Calculated properties

Q: What does PBEsol give for a neutral Ga vacancy defect (site 1 of 2) in Sc3Ga2Al3N8 in P3m1 (64-atom supercell)?
A: The calculated energy gap between occupied and unoccupied states is 0.068 eV.

Q: What does HSE06 give for Hf3Zr3TiN7 in I4mm?
A: The density of states N(E) averaged over approximately EF ± 0.4 eV is 0.286 states/eV per atom.

Task: estimate the HSE06 result for a W-on-Si substitution in HfSiO4 in I41/amd (1 in every 8 substituted).
Answer: a 6.610 Å, unit cell dimension c 6.061 Å, mean dopant-site bond length (CN = 4) 1.866 Å and change in average atomic volume 2.293 %

Q: What does PBEsol give for a neutral Zn-on-Zr antisite in ZrZn3 in P63/mmc (24-atom cell)?
A: The density of states N(E) averaged over approximately EF ± 0.4 eV is 0.454 states/eV per atom.

Q: What does PBEsol+DMFT give for a neutral B vacancy defect in Mn2FeB2 in P4/mbm (40-atom supercell)?
A: The max. long-lived d moment (PM state) is 1.516 μ_B and the highest instantaneous on-site magnetic moment of the d electrons is 2.332 μ_B.

Task: estimate the PBEsol result for Ag2Al2SSe3 in C2.
Answer: polycrystalline transverse sound velocity 1.917 km/s and θD^el 225.2 K

Q: What does r2SCAN+SOC give for neutral H in an interstitial position in Y3AgIn5 in P31m (27-atom supercell)?
A: The density of states N(E) averaged over approximately EF ± 0.4 eV is 0.406 states/eV per atom.

Task: estimate the r2SCAN result for an As-on-Se substitution in GaPSe4 in P-42c (1 in every 32 substituted).
Answer: total spin moment per cell 1 μ_B and highest spin moment of any atom 0.162 μ_B

Task: estimate the HSE06 result for the La6ZnIn (100) surface in I4/mmm (7.9 Å thin film).
Answer: density of states N(E) averaged over approximately EF ± 0.2 eV 0.850 states/eV per atom

Task: estimate the r2SCAN result for neutral H in an interstitial position in TaCrGaC in P-6m2 (32-atom supercell).
Answer: density of states N(E) averaged over approximately EF ± 0.4 eV 0.398 states/eV per atom, spin polarisation near the Fermi level 25.44 %, total spin moment per cell 15.53 μ_B and highest spin moment of any atom 1.973 μ_B

Task: estimate the WC result for Hf8B5C3 in I4/mmm.
Answer: density of states N(E) averaged over approximately EF ± 0.4 eV 0.404 states/eV per atom

Q: What does PBEsol give for a neutral Zn vacancy defect (site 1 of 3) in CaZn11 in I41/amd (Ca-rich case, periodic cell with 24 atoms)?
A: The defect formation energy is 0.62 eV.

Task: estimate the PET-OMat-S (machine-learned potential) result for a Ti-on-Mo substitution in Hf2MoZn2 in Cmmm (1 in every 7 substituted).
Answer: substitution energy E_sub -0.03 eV

Q: What does TM give for Hf4ZrC2N3 in C2/m?
A: The density of states N(E) averaged over approximately EF ± 0.2 eV is 0.233 states/eV per atom.

Task: estimate the OFR2 result for a neutral Pd vacancy (site 1 of 2) in Ti2WPd3Ge3 in Amm2 (36-atom cell).
Answer: density of states N(E) averaged over approximately EF ± 0.4 eV 0.727 states/eV per atom

Task: estimate the r2SCAN+D3(BJ) result for MgZnS2 in Pmc21.
Answer: calculated bandgap 3.28 eV

Q: What does r2SCAN give for ordered Si0.5Ge0.5 in P21/m?
A: The cell volume per atom is 21.4 Å3/atom.

Q: What does SevenNet-0 (machine-learned potential) give for Ba2SrCaTi4O12 in I4mm (remark: doubtful: the cell and its end members may not have kept one structure)?
A: The ΔH_mix relative to BaSrTi2O6 (P4mm) and BaCaTi2O6 (P4mm) is 0.001 meV atom⁻¹.

Q: What does LDA give for the Mo2Ru3Ni (11-20) surface in P-6m2 (8.2 Å thin film) (remark: doubtful: the run may have ended in a false, metastable or unconverged electronic or spin state)?
A: The spin polarisation near the Fermi level is -0.99 % and the highest spin moment of any atom is 0.045 μ_B.

Q: What does HSE06 give for a P-on-Se substitution (site 1 of 3) in ordered Cd0.25Hg0.75Se in Pmn21 (1 in every 16 substituted)?
A: The calculated widest DOS gap near the Fermi level EF is 0.264 eV and the calculated energy gap between occupied and unoccupied states is 0.000 eV.

Task: estimate the WC result for Ti4AuInC2 in P-6m2.
Answer: density of states N(E) averaged over approximately EF ± 0.2 eV 0.693 states/eV per atom

Task: estimate the SevenNet-l3i5 (machine-learned potential) result for Cd substituting for Ag (13-fold site) in Ag2Sn in P-62m (1 in 18).
Answer: substitution energy E_sub 0.10 eV

Task: estimate the r2SCAN result for CrWMn2Rh12 in I4/mmm.
Answer: formation energy from the elements -0.23 eV/atom

Task: estimate the r2SCAN result for the Pt5PdGe2Si (010) surface in Amm2 (22.8 Å thin film).
Answer: E_vac − EF 5.01 eV